DFT results

Al7BN8 (space group Cm), Li on B's site, an ordered alloy; r2SCAN meta-GGA; number of unpaired spins in charge state +4: 0.0; number of unpaired spins in charge state -1: 1; number of unpaired spins in charge state -2: 0.0
orthorhombic SrBi2Ta2O9 (space group Cmc21), iridium substituting for bismuth; r2SCAN meta-GGA (remark: the spin is unsure); number of unpaired spins in charge state +6: 0.0; number of unpaired spins in charge state +2: 2; number of unpaired spins in charge state +1: 1; number of unpaired spins in charge state 0: 0.0; number of unpaired spins in charge state -1: 1; number of unpaired spins in charge state -2: 0.0